Simulation summary

Y6GaTe5 (C2/m)
functional: r2SCAN+SOC
N(E) within ~0.4 eV of E_F: 0.419 states/eV per atom

ScRh6Ga5 (Cmmm), (0 1 0) surface, film thickness 19.2 Å
functional: HSE06
calculated E_gap: 0.00 eV

Ti2Ir (I4/mmm), (100) surface, 7.6 Å film
functional: PBEsol
surface formation energy: 2.94 J/m2

VSn2, (0001) surface slab, approximately 7 Å thick
functional: LDA
magnetic moment per atom: 0.54 Bohr magnetons per atom